Al7P2Bi3Sb2 in Cm
functional: r²SCAN
E$_{form}$: -0.22 eV/atom